Ga-Zn-O in the amorphous phase (Ga:Zn at. ratio 1:1), Ga atom (neighbours O at 1.87, 1.88, 1.98 and 2.04 Å; nearest metal Ga at 2.80 Å; 1.64 Å from the defect) at an O vacancy (charge +1; the missing O was bonded to 1 Ga and 2 Zn; nearest metals Ga at 1.6 Å, Zn at 1.9 Å, Zn at 1.9 Å, Zn at 3.4 Å and Zn at 3.5 Å) / LAK on r2SCAN geometries (remark: a learned potential made the glass; this form is never the stable one in HSE06) / s-channel spin population in the atom's projector augmented-wave sphere: 0.032 electrons / p component of the local spin magnetization in the PAW sphere: 0.030 electrons / d-orbital spin population in the atom's PAW sphere: 0.010 electrons
amorphous InGaZnO4 (cooled at 270 K/ps), Zn atom (neighbours O at 1.96, 1.99, 2.01 and 2.03 Å; H at 1.79 Å; nearest metal Ga at 3.06 Å; 1.79 Å from the defect) at interstitial H (charge 0; as H on metal; nearest metals Zn at 1.8 Å, Ga at 2.3 Å, Zn at 2.4 Å, Ga at 2.5 Å and Ga at 3.3 Å) / HSE06 on r2SCAN geometries (remark: a learned potential made the glass; the structure isn't a minimum in HSE06; this form is never the stable one in HSE06) / s-channel spin population in the atom's projector augmented-wave sphere: -0.001 electrons / p component of the local spin magnetization in the PAW sphere: 0.011 electrons / d-orbital spin population in the atom's PAW sphere: 0.048 electrons
amorphous mixed oxide of indium, gallium and zinc in the atomic proportions 1:3:2, O atom (neighbours Ga at 1.90 Å (which has 3 O), Ga at 2.14 Å (5 O), In at 2.20 Å (5 O), In at 2.21 Å (5 O); 2.29 Å from the defect) at an O vacancy (charge +1; the missing O was bonded to 1 In, 1 Ga and 2 Zn; nearest metals Ga at 1.6 Å, Zn at 1.9 Å, Zn at 2.3 Å, In at 2.7 Å and Ga at 3.5 Å) / HSE06 on r2SCAN geometries (remark: a learned potential made the glass; this form is never the stable one in HSE06) / s-channel spin population in the atom's projector augmented-wave sphere: 0.006 electrons / p component of the local spin magnetization in the PAW sphere: 0.048 electrons
amorphous mixed oxide of indium, gallium and zinc in the atomic proportions 2:1:2, O atom (neighbours Ga at 1.90 Å (which has 3 O), In at 2.19 Å (6 O), In at 2.20 Å (6 O), Zn at 2.42 Å (6 O); 3.03 Å from the defect) at an O vacancy (charge +1; the missing O was bonded to 3 In and 1 Ga; nearest metals Ga at 1.8 Å, In at 2.4 Å, In at 2.4 Å, In at 2.5 Å and Ga at 3.6 Å) / HSE06 on r2SCAN geometries (remark: a learned potential made the glass; this form is never the stable one in HSE06) / s-channel spin population in the atom's projector augmented-wave sphere: 0.004 electrons / p component of the local spin magnetization in the PAW sphere: 0.046 electrons
Ga-Zn-O in the amorphous phase (Ga:Zn at. ratio 1:2), O atom (neighbours Ga at 1.84 Å (which has 3 O), Zn at 1.88 Å (4 O), Zn at 1.88 Å (4 O); 3.22 Å from the defect) at an O vacancy holding one H (charge 0; as H on metal; the missing O was bonded to 3 Ga; nearest metals Ga at 1.7 Å, Ga at 1.9 Å, Ga at 2.1 Å, Zn at 2.6 Å and Zn at 3.4 Å) / HSE06 on r2SCAN geometries (remark: a learned potential made the glass; it may ionize in a larger cell; this form is never the stable one in HSE06) / s-channel spin population in the atom's projector augmented-wave sphere: 0.006 electrons / p component of the local spin magnetization in the PAW sphere: 0.054 electrons
amorphous mixed oxide of indium, gallium and zinc in the atomic proportions 1:3:6, O atom (neighbours Ga at 1.84 Å (which has 4 O), Zn at 1.88 Å (3 O), Zn at 1.97 Å (5 O); 2.45 Å from the defect) at interstitial H (charge 0; as H on metal; nearest metals Zn at 1.7 Å, Zn at 1.7 Å, Ga at 2.8 Å, Zn at 2.8 Å and Zn at 3.1 Å) / HSE06 on r2SCAN geometries (remark: a learned potential made the glass; the structure isn't a minimum in HSE06; this form is never the stable one in HSE06) / s-channel spin population in the atom's projector augmented-wave sphere: 0.004 electrons / p component of the local spin magnetization in the PAW sphere: 0.115 electrons
In-Zn-O in the amorphous phase (In:Zn at. ratio 1:5), In atom (neighbours O at 2.06, 2.13, 2.18, 2.18 and 2.19 Å; nearest metal Zn at 2.94 Å; 4.95 Å from the defect) at an O vacancy (charge +1; the missing O was bonded to 1 In and 3 Zn; nearest metals Zn at 1.3 Å, Zn at 1.7 Å, Zn at 2.3 Å, In at 2.6 Å and Zn at 3.3 Å) / LAK on r2SCAN geometries (remark: a learned potential made the glass; it may ionize in a larger cell; this form is never the stable one in HSE06) / s-channel spin population in the atom's projector augmented-wave sphere: 0.003 electrons / p component of the local spin magnetization in the PAW sphere: 0.002 electrons / d-orbital spin population in the atom's PAW sphere: 0.001 electrons
amorphous In-Ga-Zn oxide (In:Ga:Zn = 3:1:2), Zn atom (neighbours O at 1.83, 1.89 and 2.00 Å; H at 1.69 Å; nearest metal Zn at 2.65 Å; 1.69 Å from the defect) at an O vacancy holding two H (charge +1; as two H on metals; the missing O was bonded to 2 In, 1 Ga and 1 Zn; nearest metals In at 2.1 Å, In at 2.1 Å, Ga at 2.3 Å, Zn at 2.8 Å and Ga at 3.3 Å) / HSE06 on r2SCAN geometries (remark: a learned potential made the glass; this form is never the stable one in HSE06) / s-channel spin population in the atom's projector augmented-wave sphere: -0.014 electrons / p component of the local spin magnetization in the PAW sphere: 0.021 electrons / d-orbital spin population in the atom's PAW sphere: 0.080 electrons
amorphous mixed oxide of indium, gallium and zinc in the atomic proportions 2:1:1, In atom (neighbours O at 2.07, 2.09, 2.15, 2.25, 2.40 and 2.47 Å; nearest metal Zn at 3.03 Å; 4.48 Å from the defect) at an O vacancy (charge +1; the missing O was bonded to 3 In and 1 Zn; nearest metals In at 1.4 Å, In at 2.5 Å, In at 2.6 Å, Zn at 2.6 Å and Zn at 3.6 Å) / LAK on r2SCAN geometries (remark: a learned potential made the glass; it may ionize in a larger cell; this form is never the stable one in HSE06) / s-channel spin population in the atom's projector augmented-wave sphere: 0.006 electrons / p component of the local spin magnetization in the PAW sphere: 0.003 electrons / d-orbital spin population in the atom's PAW sphere: 0.001 electrons
amorphous mixed oxide of indium, gallium and zinc in the atomic proportions 5:1:3, O atom (neighbours Ga at 1.92 Å (which has 4 O), Zn at 2.16 Å (5 O), In at 2.24 Å (6 O), In at 2.28 Å (6 O); 2.48 Å from the defect) at interstitial H (charge 0; as H on metal; nearest metals Zn at 1.7 Å, In at 2.7 Å, In at 2.9 Å, Zn at 2.9 Å and In at 3.5 Å) / r2SCAN (remark: a learned potential made the glass; the structure isn't a minimum in HSE06; this form is never the stable one in HSE06) / s-channel spin population in the atom's projector augmented-wave sphere: 0.005 electrons / p component of the local spin magnetization in the PAW sphere: 0.075 electrons
amorphous Ga$_{2}$O$_{3}$ (a-Ga$_{2}$O$_{3}$), Ga atom (neighbours O at 1.80, 1.88, 1.90 and 1.94 Å; nearest metal Ga at 2.84 Å; 2.12 Å from the defect) at an O vacancy (charge +1; the missing O was bonded to 3 Ga; nearest metals Ga at 1.7 Å, Ga at 2.1 Å, Ga at 2.4 Å, Ga at 2.6 Å and Ga at 3.3 Å) / HSE06 on r2SCAN geometries (remark: a learned potential made the glass; this form is never the stable one in HSE06) / s-channel spin population in the atom's projector augmented-wave sphere: 0.007 electrons / p component of the local spin magnetization in the PAW sphere: 0.016 electrons / d-orbital spin population in the atom's PAW sphere: 0.011 electrons
amorphous mixed oxide of indium, gallium and zinc in the atomic proportions 1:2:1, O atom (neighbours Ga at 1.83 Å (which has 4 O), Ga at 1.87 Å (4 O), Zn at 1.97 Å (4 O); 2.59 Å from the defect) at interstitial H (charge 0; as H on metal; nearest metals Zn at 1.9 Å, Ga at 2.7 Å, Ga at 3.0 Å, Ga at 3.2 Å and Zn at 3.4 Å) / HSE06 on r2SCAN geometries (remark: a learned potential made the glass; the structure isn't a minimum in HSE06; this form is never the stable one in HSE06) / s-channel spin population in the atom's projector augmented-wave sphere: 0.004 electrons / p component of the local spin magnetization in the PAW sphere: 0.029 electrons